First-principles data

* In<sub>2</sub>AgSbTe<sub>2</sub>(110) in Cmc2<sub>1</sub>, #36, 13.7 Å slab: HSE E<sub>vac</sub> − E<sub>CBM</sub> 3.88 eV
* CaKAs(100) in P4/nmm, #129, 7.6 Å slab: r²SCAN+D3(BJ) (remark: doubtful: it includes the strain energy of another functional's geometry) surface formation energy 0.64 J/m2
* V<sub>3</sub>Nb<sub>3</sub>C<sub>4</sub> in Amm2, #38: r²SCAN-L DOS near E<sub>F</sub> (about ±0.4 eV) 0.530 states/eV per atom, energy relative to the composition-weighted average of Nb<sub>3</sub>C<sub>2</sub> and V<sub>3</sub>C<sub>2</sub> in their P4/mbm forms 140.9 meV/atom
* VMo<sub>3</sub>Se<sub>7</sub>Te in P3m1, #156, S<sub>Se</sub> center (site 4 of 7), 1 out of 21: r²SCAN+D3(BJ) DOS near E<sub>F</sub> (about ±0.4 eV) 0.181 states/eV per atom, degree of spin polarisation around E<sub>F</sub> -8.73 %, total magnetic moment per cell 3.02 μ_B, largest atomic spin magnetic moment 1.078 μ_B
* Zn<sub>2</sub>NbTi in P4/mmm, #123, Vac<sub>Nb</sub>[0] center, 32 atoms per supercell, pure elements as reference: GGA-PBEsol formation energy 2.12 eV
* Al<sub>2</sub>Cu<sub>2</sub>Co in I4mm, #107, Mn<sub>Co</sub> center, 1 out of 5: HISS DOS near E<sub>F</sub> (about ±0.4 eV) 0.227 states/eV per atom, degree of spin polarisation around E<sub>F</sub> -30.35 %, total magnetic moment per cell 10.48 μ_B, largest atomic spin magnetic moment 3.977 μ_B
* scandium(III) telluride (Sc<sub>2</sub>Te<sub>3</sub>) in C2/m, #12, (010) facet, 18.2 Å slab: HSEsol IP 5.24 eV
* AlVSrS<sub>4</sub> in P4/nbm, #125: r²SCAN volume 24.1 Å³ per atom